DFT results

Co5NiSn6 [No. 65]
functional: PET-OMat-S (machine-learned potential)
remark: without LO-TO splitting
highest Γ-point phonon frequency: 175 cm⁻¹

AlAsIn2P2 [No. 139]
functional: PET-OMAD-S (machine-learned potential)
remark: without LO-TO splitting
highest Γ-point phonon frequency: 240 cm⁻¹